Simulation summary

Within PBEsol + transition-state theory with r2SCAN vibrations, V_Zr-V_Al divacancy in Zr<sub>3</sub>Al [Pm-3m, cubic] (remark: the same calculation in r2SCAN missed its lab check on diffusion in compounds; a lower path may exist) is found to have a lg D of the migrating defect, D in cm² s⁻¹, 300 °C of -16.8.